{"formula": "CCCHCHCO adsorbed on the Ir(100) surface", "xc": "rev-vdW-DF2", "shortest C–Ir bond length between adsorbate and surface [angstrom]": 2.00, "maximum C-C bond length within the adsorbate [angstrom]": 1.51, "r(C–H) within the adsorbate [angstrom]": 1.10, "r(C–O) within the adsorbate [angstrom]": 1.20}